Formula & Space group & Case & Method & Result \\
\hline
Lu$_3$Sc$_3$In$_2$O & Fmm2 & - & PBEsol & near-Fermi-level density of states (DOS, window half-width ≈ 0.4 eV) 0.926 states/eV per atom; energy relative to the composition-weighted average of Sc$_6$In$_2$O and Lu$_6$In$_2$O in their Fm$\bar{3}$m forms 10.52 meV per atom \\
CaRh2P2 & I4/mmm & - & HSEsol & near-Fermi-level density of states (DOS, window half-width ≈ 0.4 eV) 0.385 states/eV per atom \\
Sn3Si3CGe5 & Cm & As substituting for Ge (site 1 of 5), 1 in 15 & HSE06 & near-Fermi-level density of states (DOS, window half-width ≈ 0.4 eV) 0.119 states/eV per atom \\
Fe$_3$Co$_4$ & I4/mmm & neutral carbon interstitial, 35-atom cell & r2SCAN & near-Fermi-level density of states (DOS, window half-width ≈ 0.4 eV) 0.448 states/eV per atom; degree of spin polarisation around E$_F$ -36.56 %; total spin magnetic moment of the cell 78.08 μ_B; maximum local spin moment 3.058 μ_B \\
Sr$_4$Pd$_5$Zn$_3$ & P$\bar{6}$m2 & magnesium atom occupying a zinc lattice site (site 2 of 2), 1 in 9 & r2SCAN+SOC & near-Fermi-level density of states (DOS, window half-width ≈ 0.4 eV) 0.368 states/eV per atom \\
TiNbCAs & P$\bar{3}$m1 & boron atom occupying a carbon lattice site (next to 6 Nb), 1 in 8 & OFR2 & near-Fermi-level density of states (DOS, window half-width ≈ 0.4 eV) 0.318 states/eV per atom \\
Ga$_2$Al$_4$N$_3$As$_3$ & P3m1 & selenium atom occupying an arsenic lattice site (next to 1 Al and 3 Ga), 1 in 9 & HSE06 & near-Fermi-level density of states (DOS, window half-width ≈ 0.4 eV) 0.090 states/eV per atom \\
Ba$_2$Mg$_4$InGa$_3$ & P$\bar{4}$m2 & lithium atom occupying a magnesium lattice site (site 2 of 3), 1 in 16 & HSE06 & near-Fermi-level density of states (DOS, window half-width ≈ 0.4 eV) 0.538 states/eV per atom \\
Mg$_3$Y$_3$Ir$_2$Au & P$\bar{6}$2m & - & PBEsol & near-Fermi-level density of states (DOS, window half-width ≈ 0.4 eV) 0.620 states/eV per atom \\
Sc4PdGa3 & Pmm2 & Hf substituting for Sc (next to 7 Ga), 1 in 16 & r2SCAN+SOC & near-Fermi-level density of states (DOS, window half-width ≈ 0.4 eV) 0.698 states/eV per atom \\
Nb$_2$Mo$_3$Si$_{10}$ & Fmmm & neutral molybdenum-on-niobium antisite defect, 45-atom cell & PBEsol & near-Fermi-level density of states (DOS, window half-width ≈ 0.4 eV) 0.248 states/eV per atom \\
WZn6 & Fm-3m & Mo substituting for W, 1 in 4 & PBEsol & near-Fermi-level density of states (DOS, window half-width ≈ 0.4 eV) 0.580 states/eV per atom \\